compound & space group & system & theory & result \\
\hline
monoclinic Ga1 In1 O4 Zn1 & P2/m, No. 10 & substitutional technetium impurity at the gallium site, Ga and Zn ordered in rows, charge +2, spin 1, about Cs symmetry, nucleus: In with 6 O at 2.15 to 2.31 Å, 3.67 Å from the atom with the most spin & PBEsol on HSE06 geometries & ¹¹⁵In nuclear quadrupole coupling constant 211 MHz; net spin within the atom's Voronoi cell 0.006 electrons \\
bixbyite indium sesquioxide & Ia$\bar{3}$, #206 & copper on the indium site (Cu$_{\mathrm{In}}$), charge -1, spin 1/2, on the In site with 6 O at a mean 2.19 Å, about C2 symmetry, nucleus: In with 6 O at 2.13 to 2.23 Å, 3.72 Å from the atom with the most spin, mean of 2 alike & hybrid DFT (HSE06) & ¹¹⁵In nuclear quadrupole coupling constant 112 MHz; quadrupolar asymmetry parameter η$_{Q}$ 0.86; net spin within the atom's Voronoi cell 0.001 electrons \\